First-principles data

| Formula | Case | Functional | Remark | Result |
|---|---|---|---|---|
| corundum (Al2O3) | complex formed by C replacing O and Cl replacing O (C_O–Cl_O), charge 0, spin 1/2, about C1 symmetry | PBEsol on HSE06 geometries | - | net spin on all the Al atoms 0.10 electrons; net spin on all the C atoms 0.69 electrons; net spin on all the Cl atoms 0.07 electrons; net spin on all the O atoms 0.14 electrons |
| pristine tantalum (110) substrate | Cl atom (bonded to 3 Ta of the surface; one of 2 alike) of the adsorbed product of the step SiH2Cl* → SiH2* + Cl* (earlier: SiH2Cl2 dissociates at its bond to Cl), coverage 0.81 per nm² | RPBE ΔSCF on r2SCAN+rVV10 geometries | its lab check passed, but had no case like this; the product may have lower forms | core-level Cl 2p3/2 binding energy (from the Fermi level, calibrated to one measured line) 199.73 eV |